First-principles data

| compound | symmetry | case | functional | remark | result |
|---|---|---|---|---|---|
| monoclinic MoTe4W | Pm | W_Te× (site 6 of 8), calculated in a cell of 24 atoms | rVV10 | - | electronic DOS in a window of about ±0.4 eV centered on the Fermi energy 0.362 states/eV per atom |
| rhombohedral GaIn4Sb5 | R3m | Te_Sb (site 3 of 5), 20% Te doping | revPBE+D3(BJ) | doubtful: the cell isn't fully relaxed | electronic DOS in a window of about ±0.4 eV centered on the Fermi energy 0.265 states/eV per atom |
| hexagonal B4LaLuRh6 | P6/mmm | - | GGA-PBE | - | electronic DOS in a window of about ±0.4 eV centered on the Fermi energy 0.381 states/eV per atom |
| Hf4C3N | Pm-3m | neutral N vacancy, 32-atom cell | SCAN | - | electronic DOS in a window of about ±0.4 eV centered on the Fermi energy 0.198 states/eV per atom |
| B20 NiSi | P213 | Pt substituting for Ni, 1 in 16 | r²SCAN | - | electronic DOS in a window of about ±0.4 eV centered on the Fermi energy 0.340 states/eV per atom |
| SnSi7 | P3m1 | Mg substituting for Si (site 1 of 7), 1 in 28 | r²SCAN | - | electronic DOS in a window of about ±0.4 eV centered on the Fermi energy 0.147 states/eV per atom |
| trigonal N3TaW2 | P31c | V_Ta×, calculated in a cell of 36 atoms | GGA-PBEsol | - | electronic DOS in a window of about ±0.4 eV centered on the Fermi energy 0.364 states/eV per atom |
| monoclinic Ge2PdPt3Si2 | Pm | - | GGA-PBE | - | electronic DOS in a window of about ±0.4 eV centered on the Fermi energy 0.267 states/eV per atom; E_mix (ref. Pt2GeSi and Pd2GeSi, both Pmc21) -4.112 meV per atom |
| In2PSb | R3m | Si substituting for P, 25% Si | GGA-PBE | - | electronic DOS in a window of about ±0.4 eV centered on the Fermi energy 0.200 states/eV per atom |
| Heusler AlRu2Ti | Fm-3m | Zn_Al, 1 out of 8 | r²SCAN | doubtful | electronic DOS in a window of about ±0.4 eV centered on the Fermi energy 0.746 states/eV per atom |
| InGaPSb | R3m | Zn substituting for In, 1 in 7 | WC | - | electronic DOS in a window of about ±0.4 eV centered on the Fermi energy 0.167 states/eV per atom |
| AgTaS3 | Cmcm | P substituting for S (4-fold site), 8.33% P | LDA | - | electronic DOS in a window of about ±0.4 eV centered on the Fermi energy 0.182 states/eV per atom |